First-principles data

With r²SCAN, harmonic, we obtain for Pd5CdSb [P4/mmm] a lowest zone-centre optical mode frequency calculated with r2SCAN (negative if imaginary) of 90 1/cm, a highest q = 0 phonon frequency from the analytic part of the r2SCAN dynamical matrix of 210 1/cm, a lowest cell-doubling phonon frequency (r2SCAN, negative if imaginary) of 46 1/cm, a most negative vibrational frequency with the r2SCAN meta-GGA (0 if all frequencies are real) of 0 1/cm, an upper limit of the r2SCAN phonon spectrum of 239 1/cm and a first moment of the normalized r2SCAN phonon density of states of 129 1/cm.
Calculations on NbPt6Ga [P4/mmm] with r²SCAN, harmonic yield a lowest zone-centre optical mode frequency calculated with r2SCAN (negative if imaginary) of 73 1/cm, a highest q = 0 phonon frequency from the analytic part of the r2SCAN dynamical matrix of 211 1/cm, a lowest cell-doubling phonon frequency (r2SCAN, negative if imaginary) of 26 1/cm, a most negative vibrational frequency with the r2SCAN meta-GGA (0 if all frequencies are real) of 0 1/cm, an upper limit of the r2SCAN phonon spectrum of 215 1/cm and a first moment of the normalized r2SCAN phonon density of states of 121 1/cm.
With r²SCAN, harmonic, we obtain for TaSn2 [Fddd] a lowest zone-centre optical mode frequency calculated with r2SCAN (negative if imaginary) of 51 1/cm, a highest q = 0 phonon frequency from the analytic part of the r2SCAN dynamical matrix of 208 1/cm, a lowest cell-doubling phonon frequency (r2SCAN, negative if imaginary) of 34 1/cm, a most negative vibrational frequency with the r2SCAN meta-GGA (0 if all frequencies are real) of 0 1/cm, an upper limit of the r2SCAN phonon spectrum of 208 1/cm and a first moment of the normalized r2SCAN phonon density of states of 118 1/cm.
With r²SCAN+rVV10, harmonic, we obtain for Ga2Te5 [I4/m] a lowest zone-centre optical mode frequency calculated with r2SCAN (negative if imaginary) of 67 1/cm, a highest q = 0 phonon frequency from the analytic part of the r2SCAN dynamical matrix of 235 1/cm, a lowest cell-doubling phonon frequency (r2SCAN, negative if imaginary) of 35 1/cm, a most negative vibrational frequency with the r2SCAN meta-GGA (0 if all frequencies are real) of 0 1/cm, an upper limit of the r2SCAN phonon spectrum of 242 1/cm and a first moment of the normalized r2SCAN phonon density of states of 116 1/cm.